DFT results

Mn2SnO4 (Imma) by r²SCAN+U → volume per atom 12.6 Å³/atom
rhombohedral BaMg(SO$_{4}$)$_{2}$ (R-3) by r2SCAN meta-GGA → volume per atom 12.7 Å³/atom